With r2SCAN meta-GGA, we obtain for TiIrRh [P2/m] (1 + 1 superlattice) a theoretical electronic band gap of 0.0 eV.
Calculations on ZrPdCuIn [P4<sub>2</sub>/mmc, No. 131] with r2SCAN meta-GGA yield a theoretical electronic band gap of 0.0 eV.
With evGW0@PBEsol, we obtain for SnPbO2 [Pma2] (1 + 1 superlattice) a theoretical electronic band gap of 2.1 eV.
With LAK, we obtain for CrWNi<sub>6</sub> [P4/mmm, No. 123] (superlattice period 1 + 1) a theoretical electronic band gap of 0.0 eV.
With PBEsol+DMFT, we obtain for HfRuGe [P-6m2, No. 187] a theoretical electronic band gap of 0.0 eV.
Calculations on TiAl<sub>2</sub> [Cmmm, No. 65] with WC yield a theoretical electronic band gap of 0.0 eV.
Calculations on lanthanum sesquiselenide [P2<sub>1</sub>/m, No. 11] with QSGW yield a theoretical electronic band gap of 1.8 eV. In the lab, La2Se3 (I-43d) shows a band gap of 2.3 eV.
Calculations on Zr4RhCu [Cmmm] with PBEsol+DMFT yield a theoretical electronic band gap of 0.0 eV.
Calculations on ZnAs2 [I4122] with HSE06 hybrid DFT yield a theoretical electronic band gap of 1.1 eV. In experiments on ZnAs2 (P21/c), the band gap is 0.9 eV (298 K).
With DFT-LDA, we obtain for HfTaMn<sub>2</sub> [P4/mmm, No. 123] a theoretical electronic band gap of 0.0 eV.
With PBEsol+DMFT, we obtain for MgMnMo2O8 [P-1] (2 + 2 superlattice) (remark: not the ground state; doubtful: differences from other cells or methods may come from unequal k-meshes, smearings or other settings) a theoretical electronic band gap of 2.0 eV.
Calculations on Ag2SnAsS4 [P1] with HSE06 hybrid DFT yield a theoretical electronic band gap of 0.0 eV.
With HSE06+D3, we obtain for a 2D form of PbZnSeTe a theoretical electronic band gap of 2.0 eV.
With HSE06 hybrid DFT, we obtain for Y<sub>2</sub>CS [R3m, No. 160] a theoretical electronic band gap of 1.1 eV.
With HSEsol, we obtain for strontium trisulfide [Aea2, No. 41] a theoretical electronic band gap of 2.1 eV.
With DFT-LDA, we obtain for MoSe<sub>2</sub>F [R-3m, No. 166] a theoretical electronic band gap of 0.0 eV.